Within r2SCAN with HSE06 band edges, a Ca vacancy in CaGa<sub>2</sub>P<sub>2</sub> (P6<sub>3</sub>/mmc) (Δμ at the growth limit of lowest defect ΔH<sub>f</sub>) (remark: further charges may be stable) is found to have an E<sub>form</sub> at the VBM (q = -2) of 0.72 eV.

Sr on La's site next to a vacancy of La in hexagonal La2O3 (P-3m1) was studied in hybrid DFT (HSE06) (remark: Sr_La–v_La(+1) can rearrange into a lower defect; the host may rearrange around Sr_La–v_La(+1); a lower state of Sr_La–v_La(+1) may be missing; the host may rearrange around Sr_La–v_La(0)), where its (+/0) CTL above the VBM equals 0.73 eV and its (+/0) CTL below the CBM equals 4.58 eV.